Computed values

Task: estimate the PBEsol result for rutile-type WO2.
Answer: density of electronic states g(E) within roughly 0.2 eV on either side of the Fermi level 0.289 states/eV per atom

Q: What does r2SCAN give for Ga2Ti5ZrO2 (Amm2)?
A: The density of electronic states g(E) within roughly 0.2 eV on either side of the Fermi level is 0.603 states/eV per atom.